Simulation summary

orthorhombic C$_{4}$H$_{8}$BrNO$_{2}$ (space group No. 19) by r²SCAN+rVV10 -> H–N nearest-neighbor distance 1.04 Å, C–H nearest-neighbor distance 1.09 Å, C–O nearest-neighbor distance 1.21 Å, H–Br nearest-neighbor distance 2.26 Å
C6H4N2S2 (space group P212121) by r²SCAN+rVV10 -> C–H nearest-neighbor distance 1.08 Å, C–N nearest-neighbor distance 1.31 Å, shortest C–C distance 1.37 Å, C–S nearest-neighbor distance 1.71 Å
Hf2Ga3Al3 (space group Pmmm) by r²SCAN -> Ga–Al nearest-neighbor distance 2.81 Å, Hf–Ga nearest-neighbor distance 2.83 Å, Hf–Al nearest-neighbor distance 2.85 Å
Ca2InRhO6 (space group P21/c) by r²SCAN -> Rh–O nearest-neighbor distance 1.92 Å, In–O nearest-neighbor distance 2.13 Å, Ca–O nearest-neighbor distance 2.30 Å